L10 CoPt (space group P4/mmm), Au_Co defect, on 1 of 16 sublattice sites; r2SCAN; total spin magnetic moment of the cell: 37.1 μ_B; largest local magnetic moment (spin contribution): 2.215 μ_B
rhombohedral Al1 In6 P7 (space group R3m), Pb_In defect (site 2 of 6), on 1 of 18 sublattice sites; PBEsol (remark: doubtful: it relaxed to a cell whose proportions differ from the given one's by over 8%); total spin magnetic moment of the cell: 0.241 μ_B; largest local magnetic moment (spin contribution): 0.030 μ_B